With r²SCAN with a full core hole, we obtain for an O atom (neighbours In at 2.08 Å (which has 4 O), In at 2.10 Å (5 O), In at 2.23 Å (5 O), In at 2.56 Å (6 O)) in reduced-density amorphous InGaZnO4 (ρ = 4.75 g cm⁻³) (no defects, quench #1, broadening = 1 eV, energy calibrated to expt. ZnO peak) (remark: such values missed their lab check; a learned potential made the glass) an O K-edge absorption onset at a cross section of 0.25 Mb of 531.49 eV, an intensity-weighted mean energy of the O K-edge absorption (528–548 eV) of 538.33 eV, a 1st peak energy in O K-XANES (of 4 peaks) of 532.7 eV, an O K-edge absorption peak energy (2nd of 4 peaks) of 538.6 eV, an O K-edge absorption peak energy (3rd of 4 peaks) of 540.5 eV and a X-ray absorption peak energy E_p (O K edge, 4th of 4 peaks) of 546.1 eV.